Calculated properties

At the SOGGA11 level, In at the Cr position (In_Cr) in CrW4VN6 [P3m1] (1 in 4) shows a density of states within about 0.4 eV of the Fermi level of 0.452 states/eV per atom, a spin polarisation near the Fermi level of 8.53 %, a net spin moment of the cell of 4.289 μB and a largest spin moment on one atom of 1.305 μB.
According to BEEF-vdW, Zn at the Ti position (ZnTi) (3-fold site) in Ti8C5 [R-3m] (1 in 16) has a density of states within about 0.4 eV of the Fermi level of 0.538 states/eV per atom.
At the r2SCAN meta-GGA level, Pb substituting for Ca in CaYSe2 [P4/mmm] (1 in 8) shows a density of states within about 0.4 eV of the Fermi level of 0.307 states/eV per atom.
At the HSE06 hybrid DFT level, GeSi6C [Amm2] shows a density of states within about 0.4 eV of the Fermi level of 0.051 states/eV per atom.
At the r2SCAN meta-GGA level, a neutral missing N atom (VN) (site 1 of 3) in ZrHf5C3N3 [P3m1] (36-atom cell) shows a density of states within about 0.4 eV of the Fermi level of 0.227 states/eV per atom.
According to GGA-PBEsol, VZn2O4 [Imma] has a density of states within about 0.4 eV of the Fermi level of 0.402 states/eV per atom, a spin polarisation near the Fermi level of 84.10 % and a largest spin moment on one atom of 0.811 μB.
According to r2SCAN meta-GGA, Ni substituting for Ga in D03 Fe3Ga [Fm-3m] (25% Ni) has a density of states within about 0.4 eV of the Fermi level of 0.693 states/eV per atom, a spin polarisation near the Fermi level of -56.03 %, a net spin moment of the cell of 32.97 μB and a largest spin moment on one atom of 2.850 μB.
According to HSE06+D3(BJ), Hf2Zr2Se5Te3 [P3m1] has a density of states within about 0.4 eV of the Fermi level of 0.117 states/eV per atom.
At the rev-vdW-DF2 level, TaSeS [Cm] shows a density of states within about 0.4 eV of the Fermi level of 0.493 states/eV per atom.
At the r2SCAN meta-GGA level, Mg substituting for Al (next to 4 N) in Al3N2As [P63mc] (1 in 24) shows a density of states within about 0.4 eV of the Fermi level of 0.070 states/eV per atom.
According to r2SCAN meta-GGA, V substituting for Cr in CrCu7 [Fm-3m] (1 in 4) has a density of states within about 0.4 eV of the Fermi level of 0.362 states/eV per atom, a spin polarisation near the Fermi level of 0.64 %, a net spin moment of the cell of 15.83 μB and a largest spin moment on one atom of 3.583 μB.
At the OFR2 level, Mg3Pd4In2 [P-3m1] shows a density of states within about 0.4 eV of the Fermi level of 0.375 states/eV per atom.
According to GGA-PBEsol, Re substituting for Mo in TaWMo2Co12 [P-6m2] (1 in 6) has a density of states within about 0.4 eV of the Fermi level of 0.898 states/eV per atom, a spin polarisation near the Fermi level of -1.97 %, a net spin moment of the cell of 7.209 μB and a largest spin moment on one atom of 0.269 μB.
According to r2SCAN+SOC, Zr3Ti3GeSi2 [P31m] has a density of states within about 0.4 eV of the Fermi level of 0.679 states/eV per atom.
At the GGA-PBEsol level, FeRu4Hf3 [P4/mmm] shows a density of states within about 0.4 eV of the Fermi level of 0.461 states/eV per atom, a spin polarisation near the Fermi level of 4.38 % and a largest spin moment on one atom of 3.168 μB.
At the r2SCAN meta-GGA level, In at the Sr position (InSr) in orthorhombic CuSrO2 (1 in 8) shows a density of states within about 0.4 eV of the Fermi level of 0.228 states/eV per atom.